Calculated properties

BaPt(CN)4·4H2O [C2/c] by HSE06 → calculated energy band gap 2.0 eV
Ho2(C2O4)(HPO3)2·4H2O [P-1] by HSE06 (remark: 4f levels left out) → calculated smallest valence-to-conduction band separation at the same k-point 5.66 eV
intermetallic Ag2Au6In [C2/m] by r²SCAN → (ρλ)_max (worst transport axis) 13.5 ×10⁻¹⁶ Ω m²
C18H24O2 [P-1] by r²SCAN+rVV10 → bulk modulus B0 14 GPa
lithium copper uranium sulfide Li2Cu2US4 [C2/m] by r²SCAN → Cu 3d orbital occupancy per atom 9.7, normalized first moment of the occupied Cu 3d projected density of states about the VBM -2.83 eV, U 6d orbital occupancy per atom 2.5, U 5f orbital occupancy per atom 2.9, normalized first moment of the occupied U 5f projected density of states about the VBM -1.09 eV, S 3p orbital occupancy per atom 4.8
intermetallic NiPd2Cu [Fm-3m] by r²SCAN → L* 86, colour parameter a* 0.00, b* coordinate in CIELAB colour space 4, chroma C* 4
ScAgBaSe2S [Cmcm] by r²SCAN → electron effective mass 0.84 m_0
intermetallic Ba2Pd2Au [Immm] by r²SCAN → cell volume per atom 26 Å³ per atom
intermetallic Zr2TiPd9 [P4/mmm] by r²SCAN → Zr 4d orbital occupancy per atom 2.8, zirconium 4d band centre (filled states only, Fermi level at zero) -3.92 eV, Ti 3d orbital occupancy per atom 2.6, titanium 3d band centre (filled states only, Fermi level at zero) -3.00 eV, Pd 4d orbital occupancy per atom 9.3, palladium 4d band centre (filled states only, Fermi level at zero) -3.94 eV
Bi11Co2O20 [P1] by r²SCAN+U shifted to the HSE06 gap → n∞ 2.36, high-frequency dielectric constant ε∞ 5.55, real refractive index (589 nm) 2.55, optical birefringence (λ → ∞) 0.087, double refraction for 589 nm light 0.181, lowest photon energy with direct absorption coefficient α_dir ≥ 1 μm⁻¹ 2.33 eV
Al2CuRh2NiTi2 [P-4m2] by r²SCAN → magnitude of CQ(Ni) 0.737 MHz, highest-frequency Ni NQR line 0.369 MHz, Vzz(Cu) -0.12 ×10²¹ V/m², quadrupole asymmetry parameter for copper 0.57, magnitude of CQ(Cu) 0.632 MHz, highest-frequency Cu NQR line 0.332 MHz
chromium cobalt germanide CrCoGe [P63/mmc] by r²SCAN → mean net atomic charge of Cr from Bader analysis 0.76 e, mean net atomic charge of Co from Bader analysis -0.41 e, mean net atomic charge of Ge from Bader analysis -0.36 e
Li2SrMnCl6 [R3] by r²SCAN+U → electron effective mass in the ab plane 15 m_0, electron effective mass along c 29 m_0
PdCuP2O7 [C2/c] by HSE06 → max. abs. magnetic moment per Cu atom (within atomic spheres) 0.78 μ_B
magnesium hafnium sulfide Mg6HfS8 [Fm-3m] by r²SCAN → B/G ratio 1.46, longitudinal speed of sound 6.21 km/s, transverse speed of sound 3.71 km/s, average elastic wave velocity vm 4.11 km/s, characteristic Debye temperature Θ 459 K, κL,min 1.1 W/mK
Rb2NpPu2Se6 [C2/m], 237Np Mössbauer spectrum by r²SCAN+rVV10 → Np Mössbauer shift δ (w.r.t. NpAl2) 2 mm/s
CsLiMoBr6 [C2] by r²SCAN+U+rVV10 → mean Mo spin moment together with the spin it induces in its surroundings 2 μ_B
thallous telluride (Tl2Te) [C2/c] by r²SCAN+rVV10 → convex hull distance ΔE_hull 0.0 meV per atom, cohesive energy 2.75 eV atom⁻¹, ρ 8.96 g/cc, heat of formation with spin-orbit effects included -0.282 eV atom⁻¹; vs observed: cohesive energy = 2.22 eV per atom (heats of formation), formation enthalpy = -92 kJ/mol (298 K)
NiTe4O12 [P1] by r²SCAN+U → NN Te–O separation 1.86 Å, NN Ni–O separation 2.02 Å
cesium rubidium cadmium hydride Cs3RbCd2H8 [P-3m1] by r²SCAN → cell volume per atom 24 Å³ per atom
barium copper gallium sulfide BaCu3GaS4 [P3221] by r²SCAN → Ba 5p orbital occupancy per atom 6.0, normalized first moment of the occupied Ba 5p projected density of states about the VBM -12.91 eV, Cu 3d orbital occupancy per atom 9.8, normalized first moment of the occupied Cu 3d projected density of states about the VBM -1.90 eV, Ga 4s orbital occupancy per atom 1.0, normalized first moment of the occupied Ga 4s projected density of states about the VBM -8.49 eV
intermetallic ErV6Sn6 [P6/mmm] by r²SCAN → interband imaginary permittivity ε″ at 0.5 eV 76, interband imaginary permittivity ε″ at 0.75 eV 43, interband imaginary permittivity ε″ at 1 eV 40, interband imaginary permittivity ε″ at 1.25 eV 29, interband imaginary permittivity ε″ at 1.5 eV 22, interband imaginary permittivity ε″ at 2 eV 16
Pb5Zr4TiO15 [P1] by r²SCAN → Pb 6s orbital occupancy per atom 1.8, normalized first moment of the occupied Pb 6s projected density of states about the VBM -5.54 eV, Pb 6p orbital occupancy per atom 0.9, normalized first moment of the occupied Pb 6p projected density of states about the VBM -3.00 eV, Zr 4d orbital occupancy per atom 1.8, normalized first moment of the occupied Zr 4d projected density of states about the VBM -3.36 eV
intermetallic Sr2MgAu2 [P4/mbm] by r²SCAN → interband imaginary permittivity ε″ at 0.5 eV 62, interband imaginary permittivity ε″ at 0.75 eV 38, interband imaginary permittivity ε″ at 1 eV 23, interband imaginary permittivity ε″ at 1.25 eV 20, interband imaginary permittivity ε″ at 1.5 eV 17, interband imaginary permittivity ε″ at 2 eV 12
manganese copper tin germanide Mn2CuSnGe [Pmma] by r²SCAN → relative change in magnetic moment per unit volumetric strain, (dM/M)/(dV/V) 1.09, bulk modulus (K) 84.7 GPa
intermetallic FeRh4Zn3 [Pmmm] by r²SCAN → NN Fe–Rh separation 2.55 Å, NN Rh–Zn separation 2.58 Å
C14H12BrN5O2 [P-1] by r²SCAN+rVV10 → E_form -0.1 eV atom⁻¹
AuAsTe [Pca21] by r²SCAN+rVV10 → C44 39.4 GPa, C55 11.9 GPa, C66 6.1 GPa
UTeI [Pmmn] by HSE06 → calculated energy band gap 1.5 eV
C12H11FO4S [P-1] by r²SCAN+rVV10 → S 3p orbital occupancy per atom 2.8, normalized first moment of the occupied S 3p projected density of states about the VBM -4.92 eV, F 2p orbital occupancy per atom 5.3, normalized first moment of the occupied F 2p projected density of states about the VBM -5.76 eV
europium silver telluride EuAg2Te2 [P-3m1] by HSE06 → calculated energy band gap 1.4 eV
Sc4Ni3Pt2 [C2/m] by r²SCAN → density of states at the Fermi level 0.61 per eV per atom